{"compound": "monoclinic Ru1 Zr5", "space_group": "C2/m, #12", "system": "point defect Ti(Zr) (13-fold site), 1 out of 30", "method": "GGA-PBEsol", "energy of substitution [eV]": 0.22}
{"compound": "tetragonal Cu1 Pt6 W1", "space_group": "P4/mmm, #123", "system": "point defect Au(Cu), 1 out of 4", "method": "PET-OMat-S (machine-learned potential)", "energy of substitution [eV]": 0.49}
{"compound": "orthorhombic In1 O4 V1", "space_group": "Cmcm, #63", "system": "point defect Ir(In), 1 out of 6", "method": "AM05", "remark": "doubtful: it includes the strain energy of another functional's geometry", "energy of substitution [eV]": 2.97}
{"compound": "tetragonal Ba1 La1 O1", "space_group": "P4/nmm, #129", "system": "point defect C(O), 1 out of 8", "method": "GGA-PBEsol", "remark": "doubtful: it relaxed to a cell whose proportions differ from the given one's by over 8%", "energy of substitution [eV]": 5.83}
{"compound": "L10 AuCu", "system": "point defect Zn(Cu), 1 out of 16", "method": "r²SCAN", "energy of substitution [eV]": -0.38}
{"compound": "orthorhombic Ag4 Ca2 Ga3 Zn1", "space_group": "C222, #21", "system": "point defect In(Ga) (4-fold site), 1 out of 9", "method": "HSE", "remark": "doubtful: it includes the strain energy of another functional's geometry", "energy of substitution [eV]": -0.05}
{"compound": "stannite Cu₂CoGeS₄", "system": "point defect Ga(Ge), 1 out of 4", "method": "HSE", "remark": "not the ground state; doubtful: it includes the strain energy of another functional's geometry", "energy of substitution [eV]": -0.24}
{"compound": "orthorhombic Hg1 P2 Sr2", "space_group": "Cmc2₁, #36", "system": "point defect Sb(P) (8-fold site), 1 out of 12", "method": "r2SCAN+SOC", "remark": "doubtful: it includes the strain energy of another functional's geometry", "energy of substitution [eV]": 0.31}